Crystal	System	Functional	Remark	log10(net TOF / s⁻¹) at 150 °C, without competing reactions	log10(net TOF / s⁻¹) at 250 °C, without competing reactions	log10(net TOF / s⁻¹) at 350 °C, without competing reactions
amorphous HfO2 with 6.7×10¹⁴ OH/cm²	reaction O-H* + Hf(NMe2)4 → O-Hf(NMe2)3* + HNMe2 (Hf(NMe2)4 = tetrakis(dimethylamido)hafnium) at a full inhibitor layer of butanoic acid (bound by nPrCOOH + OH* → C4H7O2* + H2O; 5.0 per nm²), less one molecule per cell,, supercell area 1.19 nm², p_gas = 10 Pa	transition-state theory on rev-vdW-DF2//r²SCAN+rVV10	not checked against measurements; a surface atom is drawn up, over an unknown barrier; an unconfirmed saddle; one patch of a glass that a learned potential made; the top may be a constrained point on the way into the layer; with estimated vibrations	-14.1	-12.6	-11.5